compound; system; functional; ¹³C hyperfine A-tensor eigenvalue closest to zero [MHz]; A(¹³C) principal value (second largest in magnitude) [MHz]; principal ¹³C hyperfine coupling constant of largest magnitude [MHz]; core-polarization contribution to the ¹³C isotropic hyperfine coupling constant [MHz]
diamond (C); fluorine substitutional, charge -2, spin 1/2, about Cs symmetry, nucleus: C with 4 C at 1.52 to 1.55 Å, 2.31 Å from the atom with the most spin; HSE06; 43.8; 44.1; 57.0; -3.55
4H-SiC; carbon divacancy, 4H polytype, charge -1, spin 1/2, on the quasi-cubic site of C and the quasi-cubic site of C, about C1 symmetry, nucleus: C with 4 Si at 1.86 to 1.89 Å, 4.79 Å from the atom with the most spin; HSE06; 19.3; 19.4; 27.3; -2.16